Simulation summary

With optB88-vdW, we obtain for Mg3RhAl3Si2 (No. 189) (remark: doubtful: it includes the strain energy of another functional's geometry) an energy of formation of -0.26 eV per atom.

With GGA-PBEsol, we obtain for Zr3Al2O (P4132) an energy of formation of -1.28 eV per atom.

Calculations on Sc4Rh2Ga (No. 166) with HSE (remark: doubtful: it includes the strain energy of another functional's geometry) yield an energy of formation of -0.87 eV per atom.

Calculations on V2CuGa (No. 11) with PET-MAD-S 1.6 (machine-learned potential) yield an energy of formation of -0.11 eV per atom.

Calculations on Sr3Ca3As4P2 (No. 189) with MACE-MPA-0 (machine-learned potential) yield an energy of formation of -1.08 eV per atom.

With WC, we obtain for Cu2AlFeS4 (No. 82) (remark: doubtful: it includes the strain energy of another functional's geometry) an energy of formation of -0.57 eV per atom.

With PET-OMAD-S (machine-learned potential), we obtain for Tl7InTe4 (No. 156) an energy of formation of -0.21 eV per atom.

With MACE-MPA-0 (machine-learned potential), we obtain for a sheet of Ti2Sn3Se10 (C2/m) (1 layer) (remark: doubtful: it includes the strain energy of another functional's geometry) an energy of formation of -0.62 eV per atom.

With GGA-PBEsol, we obtain for Cs7RbAs2I2 (No. 6) an energy of formation of -0.75 eV per atom.

Calculations on ordered Pd3Te0.5Se3.5 (No. 8) with HSE06+D3(BJ) (remark: doubtful: it includes the strain energy of another functional's geometry) yield an energy of formation of -0.30 eV per atom.

With vdW-DF2, we obtain for BaMg2AgSi (I4mm) (remark: doubtful: it includes the strain energy of another functional's geometry) an energy of formation of -0.33 eV per atom.

With r2SCAN+D3(BJ), we obtain for Ta2MoWSe8 (No. 6) an energy of formation of -0.79 eV per atom.